Task: estimate the HSE03 result for CaHfIrAl (F-43m, No. 216).
Answer: volume per atom 17.8 Å3/atom

Q: What does HSE06 give for Pd2Cu2Zn (I4/mmm, No. 139)?
A: The DOS near E_F (about ±0.2 eV) is 0.192 states/eV per atom, the modulus of rigidity (Hill average) is 50.14 GPa, the polycrystalline Young's modulus (Hill) is 134.7 GPa, the C11 is 189.4 GPa, the C12 is 111.0 GPa and the C13 is 132.2 GPa.

Task: estimate the SCAN result for MoVSe4 (P-6m2, No. 187) (remark: doubtful: it includes the strain energy of another functional's geometry).
Answer: ΔE_f -0.75 eV per atom

Q: What does r2SCAN give for Hg2OS (Cm, No. 8) (in the Cd2OS lattice)?
A: The mean nearest-neighbor separation is 2.282 Å and the average distance from the Hg site to the atoms in its nearest-neighbour shell is 2.310 Å.

Task: estimate the OFR2 result for Ni2AuZn3 (P4/mmm).
Answer: DOS near E_F (about ±0.2 eV) 0.370 states/eV per atom

Task: estimate the r2SCAN result for Hf2ZnN (R-3m, No. 166) (-1.2% (0001) biaxial strain).
Answer: DOS near E_F (about ±0.2 eV) 0.358 states/eV per atom, strain energy 4.282 meV atom⁻¹ and direction-averaged in-plane stress σ_ip (positive for tension) -3.683 GPa

Task: estimate the mBEEF result for MgZn5O6 (P-3m1) (at 3 GPa).
Answer: theoretical band gap 2.00 eV

Task: estimate the r2SCAN result for FeSi-type CoSi (+3% [111] uniaxial strain, lateral dimensions fixed).
Answer: mean nearest-neighbor separation 2.307 Å, shortest Co nearest-neighbour distance 2.299 Å and longest Co–neighbour distance in the first coordination sphere 2.771 Å

Q: What does rev-vdW-DF2 give for ordered BaSe0.5Te0.5 (P4/mmm, No. 123)?
A: The volume per atom is 40.5 Å3/atom.

Task: estimate the SOGGA result for zeta-Ti4N3.
Answer: volume per atom 10.4 Å3/atom

Q: What does r2SCAN give for CaIrCoSi2 (I-4m2, No. 119)?
A: The DOS near E_F (about ±0.2 eV) is 0.303 states/eV per atom, the Drude plasma energy ħω_p averaged over directions is 4.304 eV, the basal-plane Drude plasma energy ħω_p is 3.901 eV, the bare c-axis plasma frequency ω_p,c is 5.013 eV, the orientation-averaged ρλ product is 16.66 10⁻¹⁶ Ω m² and the ρλ figure of merit for basal-plane transport is 19.44 10⁻¹⁶ Ω m².

Q: What does PBEsol give for AlMo4 (I4/m, No. 87) (remark: without LO-TO splitting)?
A: The top zone-centre optical mode is 324 cm-1.